{"compound": "the gas-phase ligand exchange Al(C2H5)3 + SiH2Cl2 → Al(C2H5)2Cl + SiH2ClCH2CH3", "method": "ωB97X-D3(BJ)", "Al-C distance (reacting bond in the first reactant) [Å]": 1.96, "Al-C Mayer bond order (reacting bond in the first reactant)": 1.03, "Hirshfeld charge on the Al in the first reactant [e]": 0.57, "Si-Cl distance (reacting bond in the second reactant) [Å]": 2.04, "Si-Cl Mayer bond order (reacting bond in the second reactant)": 1.18, "Hirshfeld charge on the Si in the second reactant [e]": 0.35}
{"compound": "SiMe3(NEt2) adsorbed on Si(100)-(2×1), with one OH and one H on each dimer, and every OH on the same side of the row", "system": "coverage 0.85 per nm², intact", "method": "RPBE-D3//r2SCAN+rVV10", "remark": "not checked against measurements", "adsorption energy (negative if bound) [eV]": -0.77}
{"compound": "reactant-side complex (gas-phase ligand exchange, WF₆ + Al(CH₃)₂Cl → WClF₅ + Al(CH₃)₂F)", "system": "multiplicity = 1", "method": "ωB97X-D3(BJ)", "Al-F distance (bond that the reaction forms) [Å]": 2.15, "Al-F Mayer bond order (bond that the reaction forms)": 0.19}
{"compound": "an isolated pair of neutral Mn and Lu atoms", "system": "lowest electronic state found, head-on collision, by centre-of-mass energy", "method": "scalar-relativistic CCSD(T)", "remark": "not checked against measurements", "distance of closest approach (at 1 eV) [Å]": 2.113, "distance of closest approach (at 30 eV) [Å]": 1.277, "distance of closest approach (at 100 eV) [Å]": 1.035, "distance of closest approach (at 300 eV) [Å]": 0.832}
{"compound": "gaseous Cu(O2CH)⁺", "system": "doublet, cation of: (formato)copper", "method": "ωB97X-D3(BJ)", "zero-point energy [eV]": 0.636, "lowest harmonic wavenumber [cm-1]": 342, "highest harmonic wavenumber [cm-1]": 3183}
{"compound": "SiH₃Br/Mo(110) adsorption system", "method": "RPBE//rev-vdW-DF2", "remark": "the same calculation in rev-vdW-DF2 missed its lab check; some starts fell apart, so it may be short-lived", "adsorption energy (negative if bound) [eV]": -1.83, "formation energy (against SiH4(g), HBr(g) and H2(g)) [eV]": -2.51}
{"compound": "aqueous [In(S2O3)(H2O)5]⁺", "system": "octahedral, singlet, ligand bound by 1 S; ligand, in any protonation state: thiosulfate", "method": "B3LYP-D4/C-PCM with 12 explicit outer waters", "remark": "a structure keeps a stray imaginary mode", "mean bond length from In to the ligand's S [Å]": 2.522, "mean bond length from In to water [Å]": 2.239, "number of hydrogen bonds donated to the outer waters": 8, "number of hydrogen bonds accepted from the outer waters": 5}
{"compound": "amorphous In-Ga-Zn oxide (In:Ga:Zn = 1:1:4)", "system": "Zn atom (bonded to 4 O and 1 H; to 4 O without the defect; 1.89 Å from the defect) at an O vacancy holding one H (charge +1; as H on metal; the missing O was bonded to 2 Ga and 1 Zn; nearest metals Zn at 1.9 Å, Ga at 1.9 Å, Ga at 1.9 Å, Ga at 3.2 Å and Ga at 3.4 Å)", "method": "DFT (r2SCAN)", "remark": "such values missed their lab check; a learned potential made the glass", "quadrupole coupling C_Q of ⁶⁷Zn [MHz]": -15.5, "field-gradient asymmetry η": 0.42}